Simulation summary

Al7BN8 (space group Cm), Ti interstitial defect, ordered alloy, at the chemical-potential limit that minimizes the defect formation energy, μ_Ti = -1.89 eV referenced to the element; r2SCAN with HSE06 band edges (remark: a lower state may be missing; the host itself is unstable; the chemical potentials are unsure; not checked against measurements); ΔEf(q = 0) with the Fermi energy at the VBM: 4.57 eV; ΔEf(q = -1) with the Fermi energy at the VBM: 8.27 eV; ΔEf(q = -2) with the Fermi energy at the VBM: 12.02 eV
a-GaZnO (Ga:Zn = 2:1), Ga atom (bonded to 4 O at 1.83 to 1.84 Å), defect-free, melt-quenched sample 8; r2SCAN (remark: such values missed their lab check; a learned potential made the glass); C_Q(⁷¹Ga): -5.3 MHz; quadrupolar asymmetry parameter ηQ: 0.85
single tin adatom supported on monolayer PtS2 in the 1T phase; HSE06//r2SCAN+rVV10 (remark: the same calculation in r2SCAN+rVV10 missed its lab check on barriers; the program warned about an electronic state; may depend on the cell and k-mesh; assumes that the spin changes freely along the path); lowest hopping diffusion barrier: 0.214 eV
bare Ru(0001), surface Ru atom (bonded to 9 Ru, and to N, Co and C of the adsorbate; level with the adsorbate-free surface's top heavy atom) beside intact adsorbed Co(CO)3(NO), coverage 0.99 per nm²; r2SCAN on r2SCAN+rVV10 geometries (remark: partly dissociated, with a bond stretched by over 18%); ground-state QTAIM charge of Ru: 0.18 e; Bader charge of Ru with the core hole (hole charge included): -0.12 e
α-cristobalite SiO2(101) with 4.9 single silanols per nm², Si atom (in a molecule with no bond to the surface; bonded to 2 O and 2 C) of intact adsorbed SiMe2(OMe)2, coverage 0.61 per nm²; PBEsol ΔSCF on r2SCAN+rVV10 geometries (remark: its lab check passed, but had no case like this); EB(Si 2p3/2) (adsorbate-free surface E_vac = 0, calibrated to one experimental line): 107.29 eV; ΔEB(Si 2p3/2) relative to the substrate line: -1.11 eV
the reaction CH2C(O)CHC(O)O* + O* → CHC(O)CHC(O)O* + OH* on Rh(100); harmonic transition-state theory on RPBE//rev-vdW-DF2; base-10 logarithm of the per-site forward rate constant in s⁻¹ at 200 °C and unit coverages: -0.6; base-10 logarithm of the per-site forward rate constant in s⁻¹ at 300 °C and unit coverages: 1.7; base-10 logarithm of the per-site forward rate constant in s⁻¹ at 400 °C and unit coverages: 3.3; common logarithm of the rate constant of the back reaction in s⁻¹ per site, at 300 °C and unit coverages: 2.5
polar o-ZrO2 co-doped on the cation sublattice with Sc (12.5%) and W (6.25%), relaxed lattice parameters and positions (zero stress), one Zr26Sc4W2O64 SQS, no configurational averaging; r2SCAN; εr^S (static, mean): 27.2; εa at fixed strain (static, long axis): 21.9; static dielectric constant along b at fixed strain: 29.9; static k value along the polar c axis at fixed strain: 29.9
Si–N bond cleavage in Si(OH)3-N(CH3)SiH3 (a cluster model of SiCN) by H3PO4 in aqueous solution, associative attack at 1 molar etchant, with 3 more water molecules included explicitly; ωB97M-V/SMD//B3LYP-D4 (remark: this method missed its lab check; ωB97M-V's Si-N barriers are far below those from measured etch rates); Gibbs free energy barrier at 25 °C (largest rise from the reactants or any preceding minimum): 31.6 kJ/mol; log10 k (Eyring, per bond, k in s⁻¹, 25 °C, 1 M etchant): 7.3; dilute-limit log k at 25 °C (k = second-order Eyring rate constant per bond in M⁻¹ s⁻¹): 7.3
Si-substituted BP (F-43m, B-site dopant fraction 3.12%, dopant concentration 1.3×10²¹ cm⁻³), periodic charge-neutral doping, pristine r2SCAN lattice constants, SOC not included; HSE06 on r2SCAN geometries (remark: this method missed its lab check); rigid-band conductivity effective mass of the pure host at the same free-electron density: 0.410 m_0; rigid-band unscreened plasma energy of the pristine host at equal electron density: 2.12 eV
CoSi2(110), Co/Si-terminated: cyclo[C(CCH3)CHCHCHCH]* → cyclo[C(CCH2)CHCHCHCH]* + H*; harmonic transition-state theory on rev-vdW-DF2 (remark: this method missed its lab check on barriers; the surface itself rearranges); log10 of the forward rate constant in s⁻¹ at 200 °C: 4.1; log10 of the forward rate constant in s⁻¹ at 300 °C: 5.5; log10 of the forward rate constant in s⁻¹ at 400 °C: 6.6
zircon (ZrSiO4), Au interstitial defect; r2SCAN (remark: this charge state isn't settled); Bader charge of the Au atom in charge state -2: -0.74 e; Bader charge of the Au atom in charge state -4: -1.46 e
gaseous Ca(OH)2, name: dihydroxocalcium; G0W0@ωB97X-D3(BJ)//ωB97X-D3(BJ); binding energy of occupied level 1, counted from the highest, with levels of like energy grouped: 10.0 eV
gas-phase protolysis Ni(EtCp)2 + HCl → Ni(EtCp)Cl + EtCpH, EtCpH: 1-ethylcyclopentadiene; ωB97M-V//ωB97X-D3(BJ) (remark: this method missed its lab check on transition metals' reaction enthalpies); enthalpy change of the reaction at 298 K: 6.3 kJ/mol; ΔrG(100 °C, 1 bar): -13.6 kJ/mol; ΔrG(200 °C, 1 bar): -18.7 kJ/mol; ΔrG(300 °C, 1 bar): -23.6 kJ/mol; ΔrG(400 °C, 1 bar): -28.3 kJ/mol
transition state of the gas-phase abstraction Mo(PhMe)2 + OH → Mo(cyclo[C(CH2)CHCHCHCHCH])(PhMe) + H2O, doublet pathway; ωB97X-D3(BJ); absolute frequency of the imaginary mode: 621 cm⁻¹; net charge of the first reactant fragment from Hirshfeld population analysis: 0.39 e; net spin population on the first reactant fragment: 1.00
the aqueous cleavage of the Ge-O bond of Ge(OH)-OGeOH (a cluster model of GeO) by OH⁻, 3 further explicit waters, etchant at 1 mol/L, associative path; r2SCAN-D4/SMD//B3LYP-D4 (remark: this method missed its lab check; the change with temperature is unreliable); log10 k (Eyring, per bond, k in s⁻¹, 80 °C, 1 M etchant): 2.5
monoclinic HfO2 (space group P2_1/c), O–W defect pair (O(i)–W(Hf)), charge +1, spin 1/2, about C1 symmetry, nucleus: O with 3 Hf at 2.05 to 2.11 Å, 4.35 Å from the atom with the most spin; r2SCAN on HSE06 geometries (remark: this charge is never the stable one); net unpaired spin inside the atomic Voronoi polyhedron: 0.020 electrons
otherwise clean Si(111)-2×2 with adatoms, band of the Ge-H stretch of GeH bonded to three Si (one mode per cell) at the reacting site before the step H* + H* → H2(g) (at an adatom and the nearest rest atom (Si-H and Ge-H)), 1.5 nm² cell; r2SCAN+rVV10; average bond length for the stretching mode: 1.539 Å; longitudinal interatomic force constant (Cartesian IFC) of the bond: 14.9 eV/Å²
clean W(110), band of the W-O stretch of O bonded to C and W (mixed with the symmetric W-C stretch of C bonded to Mo, O and three W; 2 modes per cell) at the reacting site after the step Mo(CO)6 → Mo(CO)5* + CO*, 1.1 nm² surface cell; PBEsol (remark: such values missed their lab check in r2SCAN+rVV10; the product may have lower forms); intensity-weighted harmonic frequency ΣI_iω_i/ΣI_i: 371 cm⁻¹
Nb4N3 (space group I4/mmm), F trapped at a vacancy of Nb, the lowest of the inequivalent Nb sites; r2SCAN+rVV10 on rescaled r2SCAN geometries (remark: not checked against measurements; the lowest interstitial has a host atom off its site, which may take a high barrier to reach); log₁₀ cv for 50% F trapping at 100 °C (cv in vacancies per host atom): -28.7; log₁₀ cv for 50% F trapping at 400 °C (cv in vacancies per host atom): -15.9; log₁₀ cv for 50% F trapping at 800 °C (cv in vacancies per host atom): -9.9
h-BN, N–Mg defect pair (N(B)–Mg(B)), C1-symmetric configuration, charge 0, at the experimental lattice; r2SCAN; minimum N-N bond distance at the defect site: 1.320 Å; total spin moment m_spin: 1 μ_B
Cu-for-Al substitution at the Σ7 (321)[-111] STGB of CsCl-type RuAl, 1 solute atom per 1.00 nm²; RPBE (remark: not checked against measurements); Δ(2γ_int) per solute atom in the Rice-Wang model, solute at its most stable site on either fracture surface (negative = embrittling): -0.22 eV
an adatom of N on free-standing monolayer WSi2N4; rev-vdW-DF2 (remark: not checked against measurements); E_form (neutral, from N2 gas): 4.69 eV
TiSi (space group Pnma), Ru diffusing by the vacancy mechanism, replacing titanium, paired with a titanium vacancy, with b < c < a; r2SCAN (remark: this method missed its lab check); activation energy of diffusion at a fixed vacancy concentration: 2.78 eV
cubic GaAs, O–Ga defect pair (O(As)–Ga(As)), defect charge of +1; r2SCAN (remark: the ground state's spin is unsure); Bader charge on a single Ga atom at 3.5 Å from the defect centre: 0.45 e; Bader charge on a single Ga atom at 3.6 Å from the defect centre: 0.64 e; Bader charge on a single Ga atom at 3.8 Å from the defect centre: 0.92 e; Bader charge on a single As atom at 4.2 Å from the defect centre: -0.67 e; Bader charge on a single Ga atom at 4.3 Å from the defect centre: 0.50 e; Bader charge on a single As atom at 4.6 Å from the defect centre: -0.66 e